| formula | symmetry | system | method | calculated E_g [eV] | measured |
|---|---|---|---|---|---|
| Mo2CoS4 | C2/m | (001) biaxial strain, ε = +1.5% | WC | 0.00 | - |
| Sr2HfPbO6 | Fm-3m | - | optB88-vdW | 2.53 | - |
| Ge4Si5C5 | Cm | uniaxial ε_[100] = -3.6%, ε_⊥ = 0 | DFT-PBE | 0.00 | - |
| ordered Sn0.25Si0.75 | R3m | - | DFT-HSE06 | 0.66 | - |
| Fe4PtNi3 | P4/mmm | - | DFT-r2SCAN | 0.00 | - |
| Na2AlBC2 | P-6m2 | at 2 GPa | vdW-DF2 | 0.00 | - |
| Li2SnF6 | P-31m | - | GW (G₀W₀@PBE) | 9.18 | - |
| ZrSn3S8 | - | 2D form | DFT-PBEsol | 0.65 | - |
| ordered In0.75Ga0.25S | P3m1 | constrained to the In3GaSe4 lattice | HSE06@PBE | 0.99 | - |
| GeC | Pm | +2% uniaxial deformation along [100] | DFT-PBE | 0.00 | - |
| ordered Sb2Se1.5Te1.5 | - | 2D form | HSE06@PBE | 1.04 | - |
| ordered LiTa0.5Nb0.5O3 | R3 | uniaxial ε_[0001] = -3%, ε_⊥ = 0 | HSE06@PBE | 5.58 | - |
| InGaNSb | P3m1 | (0001) biaxial strain, ε = +0.5% | DFT-PBEsol | 0.00 | - |
| K3AgO2 | Pn-3m | under an applied pressure of 4 GPa | HSE06@PBE | 1.54 | - |
| MgZr2O5 | Cmcm | (001) in-plane biaxial strain of +1.5%, no out-of-plane cell relaxation | HSE06@PBE | 6.31 | - |
| InAlN2 | P3m1 | -1.5% uniaxial strain along [0001] | DFT (LDA) | 0.82 | Al0.5In0.5N (alloy, wurtzite, P63mc): optical gap 2.56 eV (film, sputtered on sapphire, degenerate n-type 10^20-10^21 cm-3, Burstein-Moss shifted) |